Crystal  Symmetry  System  Theory  Remark  Result  measured
Zr4PSe5  #12  -  BEEF-vdW  -  near-Fermi-level density of states (DOS, window half-width ≈ 0.2 eV) 0.349 states/eV per atom  -
Re3NbS2Se6  #187  -  LDA  -  net spin moment 0.0 μ_B/atom  -
Fe3MnP4  #25  -  PET-OMat-S (machine-learned potential)  without LO-TO splitting  highest phonon wavenumber at q = 0 (without LO–TO splitting) 380 cm^-1  -
Fe2WNb3  #123  treated as non-magnetic  r²SCAN  -  average volume per atom 15 Å3/atom  -
Ag3Zn  #221  -  vdW-DF-cx  -  near-Fermi-level density of states (DOS, window half-width ≈ 0.2 eV) 0.258 states/eV per atom; avg. Fermi velocity v_F 12.25 10⁵ m/s; Hill shear modulus 35.16 GPa; Young's modulus (Voigt–Reuss–Hill average) 95.70 GPa; second-order elastic constant C11 134.5 GPa; second-order elastic constant C12 104.6 GPa  -
ZrB  #62  cell parameters taken from TiB  HSE06  -  theoretical energy band gap 0.0 eV  unstrained ZrB (cubic, Fm-3m): band gap 0 eV (a metal, no gap)
Li3CrO8  I-42m  -  RS-DDH  -  largest local spin magnetic moment μ_spin 1.396 μB  -
GaCo4Fe  #12  -  PBEsol+DMFT  -  maximum PM-phase persistent d-shell moment 2.310 μB; largest instantaneous d-shell moment m_inst 2.609 μB  -